| crystal | symmetry | case | experiment | theory | remark | result |
|---|---|---|---|---|---|---|
| CrVO2Cl2 | Pmm2 | two-dimensional (2D) nanosheet, 1L nanosheet | - | rev-vdW-DF2 | - | calculated VBM–CBM gap 0.00 eV |
| Cd4S2SeTe | Cm | (010) surface, 8.6 Å film | - | DFT (PBEsol) | - | E_vac − E_VBM 5.71 eV |
| (11-20)-oriented delafossite CoPtO2 surface | - | film thickness 7.0 Å | - | DFT-LDA | - | density of states within about 0.2 eV of the Fermi energy 0.634 states/eV per atom; spin polarization near the Fermi level -33.61 %; largest local magnetic moment (spin contribution) 1.490 μ_B |
| TiO2 | P6222 | (10-11) surface, 7.8 Å film | TiO2 (rutile, P42/mnm): mean surface energy = 2.2 J/m² (calorimetry) | CHGNet 0.3.0 (machine-learned potential) | - | surface formation energy 0.28 J/m2 |
| KAlF4 | I-4m2 | (100) surface, 11.0 Å film | - | r²SCAN+rVV10 | - | E_vac − E_CBM 1.93 eV |
| WNb2TaC2 | P3m1 | - | - | DFT (PBE) | - | cell parameter a 3.118 angstrom; c lattice constant 9.767 angstrom |
| ZrHfBr8 | P2 | Se on the Br site (site 2 of 4), 1-in-32 replacement | - | PBE0@PBE | doubtful | calculated width of the largest electronic gap close to E_F 2.111 eV |
| (0001)-oriented β-Ge3N4 surface | - | film thickness 4.7 Å | - | HSE06@PBE | - | E_vac − E_VBM 6.94 eV |
| HfTi3O8 | C222 | Nb substituting for Ti (site 1 of 2), 1 in 9 | - | DFT (PBEsol) | - | cell parameter a 5.432 angstrom; b-axis lattice constant 9.837 angstrom; c lattice constant 5.438 angstrom; average bond length at the dopant site (6 nearest neighbors) 1.974 angstrom; volumetric strain based on volume per atom 1.174 % |
| ZnSiO3 | C2/m | neutral Si vacancy, 30-site supercell | - | r²SCAN+rVV10 | - | calculated width of the largest electronic gap close to E_F 2.525 eV; calculated HOMO-LUMO gap 0.000 eV |
| AlNa3P2 | C2/c | neutral Na vacancy (6-fold site), 24-atom cell, chemical potentials of the pure elements | - | DFT (PBE) | doubtful: it includes the strain energy of another functional's geometry | formation enthalpy 1.67 eV |
| In2SeS | P63mc | - | - | rVV10 | doubtful: the gap is so narrow that the bands may be inverted | hole conductivity effective mass (directional harmonic mean) 0.162 m_0 |
| molybdomenite (PbSeO3) | - | two-dimensional (2D) nanosheet, 2L | - | r²SCAN+rVV10 | - | E_vac − E_CBM 2.29 eV |
| Bi2Sb2SeTe4S | - | two-dimensional (2D) nanosheet | - | DFT (PBE) | - | highest Γ-point phonon frequency of the simulation cell 228.7 cm-1; mixing enthalpy ΔH_mix with respect to Bi2Sb2SeTe5 and Bi2Sb2SeS5 in the same 2D structure 12.64 meV atom⁻¹ |
| (100)-oriented Ta2BaO6 surface | Pbam | film thickness 6.1 Å | bulk Ta2BaO6 (tetragonal, P4/mbm): band gap = 3.8 eV | DFT (PBE) | - | calculated smallest direct gap 3.527 eV |
| Sn3HfO8 | Pmmm | Ga on the Sn site (site 2 of 3), 1-in-6 replacement | - | r2SCAN meta-GGA | - | net spin magnetization integrated over the cell 0.926 μ_B; largest local magnetic moment (spin contribution) 0.130 μ_B |